crystal  space group  system  functional  result
BaSr2Si3N6  #14  -  HSE06  computed E_gap 4.04 eV
Cu2WTe4  #217  neutral copper-site vacancy (VCu)  r²SCAN  change in total cell magnetization due to one vacancy 0.00 μ_B